Simulation summary

Crystal, Case, Functional, Remark, Stable charge state across the In0.5Ga0.5As band gap [e]
"As dangling bond with one As, one Ga and one In back-bond near the Al2O3/As-terminated In0.5Ga0.5As(001) interface", "1.3 Å into the In0.5Ga0.5As from interface 2, the lower As-terminated (001) face of In0.5Ga0.5As against Al2O3", hybrid DFT (HSE06), one site in one model; shallow levels aren't counted, -1